Computed values

formula & symmetry & case & theory & result \\
\hline
InGaSeTe & R3m, #160 & nanosheet, number of layers: 1 & r2SCAN+D3(BJ) & mean distance to the nearest neighbour 2.634 Å; height between the outermost atoms 5.144 Å; lattice constant a 4.043 Å \\
In2BAs3 & Imm2 & (100) surface, 3.9 Å film & PBEsol & mean distance to the nearest neighbour 2.206 Å; distance between the film's outermost nuclei 2.393 Å; shortest distance between two atoms 1.996 Å \\
(001)-oriented θ-Al2O3 surface & - & thickness t = 5.5 Å & PBE & mean distance to the nearest neighbour 1.761 Å; distance between the film's outermost nuclei 4.270 Å; shortest distance between two atoms 1.725 Å \\
ScGaN2 (scandium gallium nitride) & P3m1, #156 & (11-20)-oriented surface, thickness t = 6.7 Å & PBEsol & mean distance to the nearest neighbour 1.928 Å; distance between the film's outermost nuclei 5.238 Å; shortest distance between two atoms 1.860 Å \\
NiZnInBi intermetallic & P3m1, #156 & (11-20)-oriented surface, thickness t = 6.4 Å & PBEsol & mean distance to the nearest neighbour 2.536 Å; distance between the film's outermost nuclei 4.765 Å; shortest distance between two atoms 2.457 Å \\
MgCdZnO3 (magnesium cadmium zinc oxide) & P3m1, #156 & (11-20)-oriented surface, thickness t = 5.0 Å & PBE & mean distance to the nearest neighbour 1.951 Å; distance between the film's outermost nuclei 3.687 Å; shortest distance between two atoms 1.867 Å \\
CdSnS2 (cadmium tin sulfide) & P4/mmm, #123 & (110)-oriented surface, thickness t = 11.1 Å & PBEsol & mean distance to the nearest neighbour 2.649 Å; distance between the film's outermost nuclei 8.597 Å; shortest distance between two atoms 2.601 Å \\
(110)-oriented NbNO surface & I41md, #109 & thickness t = 8.4 Å & PBE & mean distance to the nearest neighbour 1.876 Å; distance between the film's outermost nuclei 7.263 Å; shortest distance between two atoms 1.840 Å \\
(001)-oriented pyrite-type SiP2 surface & - & thickness t = 5.7 Å & PBEsol & mean distance to the nearest neighbour 2.230 Å; distance between the film's outermost nuclei 4.441 Å; shortest distance between two atoms 2.197 Å \\
Zn2C (zinc carbide) & P42/mnm, #136 & (001)-oriented surface, thickness t = 4.9 Å & r2SCAN & mean distance to the nearest neighbour 1.926 Å; distance between the film's outermost nuclei 3.164 Å; shortest distance between two atoms 1.893 Å \\
Na2AgSn intermetallic & P63/mmc, #194 & (10-10)-oriented surface, thickness t = 8.4 Å & PBE & mean distance to the nearest neighbour 3.003 Å; distance between the film's outermost nuclei 7.032 Å; shortest distance between two atoms 2.781 Å \\
(110)-oriented B2 NiAl surface & Pm-3m, #221 & thickness t = 10.2 Å & PBE & mean distance to the nearest neighbour 2.468 Å; distance between the film's outermost nuclei 8.337 Å; shortest distance between two atoms 2.422 Å \\
ferroelectric LiNbO3 & R3c & (11-20) surface, 7.8 Å film & PBE & mean distance to the nearest neighbour 1.879 Å; distance between the film's outermost nuclei 8.146 Å; shortest distance between two atoms 1.769 Å \\
3R-NbS2 & R3m, #160 & nanosheet, number of layers: 2 & PBE+D3(BJ) & mean distance to the nearest neighbour 2.468 Å; height between the outermost atoms 9.076 Å; mean spacing of the layers 5.937 Å \\
TaOs2Al intermetallic & Fm-3m, #225 & (110)-oriented surface, thickness t = 6.5 Å & PBEsol & mean distance to the nearest neighbour 2.606 Å; distance between the film's outermost nuclei 4.700 Å; shortest distance between two atoms 2.558 Å \\
(11-20)-oriented rhombohedral Sb surface & - & thickness t = 8.8 Å & PBE & mean distance to the nearest neighbour 2.892 Å; distance between the film's outermost nuclei 6.347 Å; shortest distance between two atoms 2.871 Å \\
La2Cu2In intermetallic & P4/mbm, #127 & (101)-oriented surface, thickness t = 3.5 Å & PBE & mean distance to the nearest neighbour 2.750 Å; distance between the film's outermost nuclei 2.687 Å; shortest distance between two atoms 2.550 Å \\
RuNi & P4/mmm & (110) surface, 5.4 Å film & r2SCAN & mean distance to the nearest neighbour 2.517 Å; distance between the film's outermost nuclei 3.545 Å; shortest distance between two atoms 2.505 Å \\
YVSi2 (yttrium vanadium silicide) & Pmc21, #26 & (010)-oriented surface, thickness t = 10.7 Å & PBE & mean distance to the nearest neighbour 2.534 Å; distance between the film's outermost nuclei 9.620 Å; shortest distance between two atoms 2.380 Å \\
TiS (titanium sulfide) & - & (11-20) surface slab, roughly 11 Å in thickness, outermost S sites occupied by Se & PBEsol & mean distance to the nearest neighbour 2.441 Å; height between the outermost atoms 10.31 Å; distance from a replaced site to the nearest atom of the rest of the film 2.530 Å \\
(111)-oriented bcc Fe surface & Im-3m, #229 & thickness t = 11.3 Å & PBEsol & mean distance to the nearest neighbour 2.362 Å; distance between the film's outermost nuclei 10.25 Å; shortest distance between two atoms 2.315 Å \\
Hf4N3 & R3m & (11-20) surface, 4.8 Å film & PBE & mean distance to the nearest neighbour 2.106 Å; distance between the film's outermost nuclei 3.192 Å; shortest distance between two atoms 2.006 Å \\
CuSnP2 & I-42d & (110) surface, 7.9 Å film & PBE & mean distance to the nearest neighbour 2.310 Å; distance between the film's outermost nuclei 6.606 Å; shortest distance between two atoms 2.207 Å \\
Ni3Ga intermetallic & Pm-3m, #221 & (111)-oriented surface, thickness t = 4.1 Å & PBE & mean distance to the nearest neighbour 2.457 Å; distance between the film's outermost nuclei 2.377 Å; shortest distance between two atoms 2.428 Å \\
Hf2TiC3 (hafnium titanium carbide) & Immm, #71 & (010)-oriented surface, thickness t = 9.0 Å & PBEsol & mean distance to the nearest neighbour 2.202 Å; distance between the film's outermost nuclei 6.832 Å; shortest distance between two atoms 2.121 Å \\
Y2ScAlN4 (yttrium scandium aluminum nitride) & R-3m, #166 & (11-20)-oriented surface, thickness t = 8.2 Å & PBE & mean distance to the nearest neighbour 2.127 Å; distance between the film's outermost nuclei 6.709 Å; shortest distance between two atoms 1.926 Å \\
W2Ag intermetallic & Fmmm, #69 & (010)-oriented surface, thickness t = 11.1 Å & PBE & mean distance to the nearest neighbour 2.695 Å; distance between the film's outermost nuclei 9.356 Å; shortest distance between two atoms 2.562 Å \\
Pd & Fm-3m & (001) surface, 5.8 Å film & PBEsol & mean distance to the nearest neighbour 2.721 Å; distance between the film's outermost nuclei 3.813 Å; shortest distance between two atoms 2.721 Å \\
MgAl & R-3m & (10-10) surface, 3.5 Å film & PBEsol & mean distance to the nearest neighbour 2.813 Å; distance between the film's outermost nuclei 2.671 Å; shortest distance between two atoms 2.669 Å \\
TiCoCuAl & P4mm & (110) surface, 6.0 Å film & PBEsol & mean distance to the nearest neighbour 2.433 Å; distance between the film's outermost nuclei 4.316 Å; shortest distance between two atoms 2.352 Å \\
(11-20)-oriented hexagonal HfB2 surface & - & thickness t = 6.3 Å & r2SCAN & mean distance to the nearest neighbour 1.996 Å; distance between the film's outermost nuclei 4.846 Å; shortest distance between two atoms 1.751 Å \\
IrPt intermetallic & R-3m, #166 & (10-10)-oriented surface, thickness t = 4.0 Å & LDA & mean distance to the nearest neighbour 2.587 Å; distance between the film's outermost nuclei 4.329 Å; shortest distance between two atoms 2.530 Å \\